First-principles data

We ran PBEsol+SOC on C<sub>14</sub>H<sub>16</sub>Cu<sub>2</sub>N<sub>8</sub>S<sub>4</sub> (P-1, no. 2) and found that its magnetic moment is 0.05 Bohr magnetons per atom.